DFT results

Task: estimate the BEEF-vdW against the same mixture relaxed again result for FeNdSi (P4/nmm, tetragonal) (compare: mixture).
Answer: reaction energy for formation from competing phases with the BEEF-vdW functional -20 meV/atom

Q: What does BEEF-vdW against the same mixture relaxed again give for Sn11AgPd11ScSm12 (Amm2, orthorhombic) (compare: mixture)?
A: The reaction energy for formation from competing phases with the BEEF-vdW functional is 12 meV/atom.

Task: estimate the BEEF-vdW against the same mixture relaxed again result for barium ferrate(VI) (BaFeO4) (Pnma, orthorhombic) (compare: mixture).
Answer: reaction energy for formation from competing phases with the BEEF-vdW functional -137 meV/atom

Task: estimate the BEEF-vdW against the same mixture relaxed again result for NdOsSi3 (I4mm) (compare: mixture).
Answer: reaction energy for formation from competing phases with the BEEF-vdW functional 3 meV/atom

Q: What does BEEF-vdW against the same mixture relaxed again give for Zr3Ti6SbO20 (P2) (compare: mixture)?
A: The reaction energy for formation from competing phases with the BEEF-vdW functional is 29 meV/atom.

Q: What does BEEF-vdW against the same mixture give for rhenium triboride (ReB3) (P-6m2, hexagonal) (compare: mixture)?
A: The reaction energy for formation from competing phases with the BEEF-vdW functional is 31 meV/atom.

Q: What does BEEF-vdW against the same mixture relaxed again give for In5Pd5Ni10N3 (P4/mmm, tetragonal) (compare: mixture)?
A: The reaction energy for formation from competing phases with the BEEF-vdW functional is 63 meV/atom.

Task: estimate the BEEF-vdW against the same mixture relaxed again result for BeMn16Ca7As16 (Pm, monoclinic) (compare: mixture).
Answer: reaction energy for formation from competing phases with the BEEF-vdW functional 40 meV/atom